Calculated properties

At the the study of adsorption in the RPA (on RPBE's orbitals and structures) level, a (101)-oriented surface of L10 ZnPt (sites: 2) shows an energy of CO on one atom less that at its best other site, in the RPA of -0.29 eV.
At the the study of adsorption in the RPA (on RPBE's orbitals and structures) level, a (110)-oriented surface of L10 GaTi (sites: 2) shows an energy of CO on one atom less that at its best other site, in the RPA of 0.26 eV.
At the the study of adsorption in the RPA (on RPBE's orbitals and structures) level, a (001)-oriented surface of Pt2SmCa in Amm2, #38 shows an energy of CO on one atom less that at its best other site, in the RPA of 0.02 eV.
According to the study of adsorption in the RPA (on RPBE's orbitals and structures), a (111)-oriented surface of nickel disilicide in Fm-3m, #225 (sites: 2) has an energy of CO on one atom less that at its best other site, in the RPA of -0.14 eV.